{"compound": "gamma′-Fe4C", "space_group": "Pm-3m", "method": "r²SCAN", "average volume per atom [Å3/atom]": 11.0}
{"compound": "Zn2TeS", "space_group": "Pmc2_1", "method": "a fit to the RPA's screening (on r2SCAN's bands)", "range-separation parameter μ [Å⁻¹]": 1.23}
{"compound": "SrSmFeO4", "space_group": "I4mm", "method": "r2SCAN+U", "average volume per atom [Å3/atom]": 13.1}
{"compound": "FeRhReO6", "space_group": "P-421m", "method": "r2SCAN+rVV10", "site magnetic moment (max.) [Bohr magnetons]": 3.73, "μ_0M_s [T]": 0.00, "lowest energy among non-FM spin configurations, referenced to FM [meV per magnetic atom]": -96.1}
{"compound": "AuBe", "space_group": "P2_13", "method": "GGA-PBE", "density [g/cm3]": 13.07, "energy relative to the most stable decomposition products [meV/atom]": -10, "cohesive energy [eV per atom]": 3.53, "DOS(EF) [per eV per atom]": 0.29}
{"compound": "CsPb3O6", "space_group": "P-31m", "method": "r²SCAN", "density [g/cm3]": 6.27, "energy relative to the most stable decomposition products [meV/atom]": 37, "cohesive energy [eV per atom]": 3.70, "DOS(EF) [per eV per atom]": 0.13}
{"compound": "Ra2ScNbO6", "space_group": "Cmm2", "method": "HSE", "computed energy band gap [eV]": 3.77}
{"compound": "CsSb2S4", "space_group": "P-1", "method": "r2SCAN+rVV10", "average volume per atom [Å3/atom]": 28.1}
{"compound": "CsLaCdTe3", "space_group": "Cmcm", "system": "species: O2, start: crystal", "method": "GGA-PBE", "negative of the reaction energy for O2 uptake [eV per molecule]": 6.67, "first-step O2 uptake by mass [%]": 1.8}
{"compound": "Mn3GeC", "space_group": "Pm-3m", "method": "r²SCAN", "total magnetic moment per atom [μ_B/atom]": 0.00}
{"compound": "PrMn2Sb3O12", "space_group": "P2", "method": "r²SCAN", "density [g/cm3]": 5.83, "energy relative to the most stable decomposition products [meV/atom]": 41}
{"compound": "lithium aluminum disulfide (LiAlS2)", "space_group": "Pna2_1", "method": "G₀W₀@r2SCAN", "computed Eg,dir − Eg (G0W0, no excitonic effects) [eV]": 0.00}